Calculated properties

We ran r²SCAN+U on LiMgVF6 (P42nm) and found that its number of 3d electrons per vanadium atom in filled states is 2.9, its mean energy of the filled vanadium 3d states measured from the valence band edge is -2.37 eV, its number of 2p electrons per fluorine atom in filled states is 5.7 and its mean energy of the filled fluorine 2p states measured from the valence band edge is -4.76 eV.
We ran r2SCAN meta-GGA on Pd5PtAs (P4/mmm) and found that its number of 4d electrons per palladium atom in filled states is 9.2, its barycentre of the filled part of the Pd 4d band referenced to the Fermi energy is -2.82 eV, its number of 5d electrons per platinum atom in filled states is 9.1, its barycentre of the filled part of the Pt 5d band referenced to the Fermi energy is -2.54 eV, its number of 4s electrons per arsenic atom in filled states is 1.6 and its barycentre of the filled part of the As 4s band referenced to the Fermi energy is -12.44 eV.
We ran r2SCAN meta-GGA on YAu₂O₄ (C2/c) and found that its number of 4d electrons per yttrium atom in filled states is 1.1, its mean energy of the filled yttrium 4d states measured from the valence band edge is -4.55 eV, its number of 5d electrons per gold atom in filled states is 9.0, its mean energy of the filled gold 5d states measured from the valence band edge is -4.59 eV, its number of 2p electrons per oxygen atom in filled states is 4.9 and its mean energy of the filled oxygen 2p states measured from the valence band edge is -4.20 eV.
We ran r²SCAN+U on CaNi₂PaO₆ (P2₁) and found that its number of 2p electrons per oxygen atom in filled states is 4.9 and its mean energy of the filled oxygen 2p states measured from the valence band edge is -2.61 eV.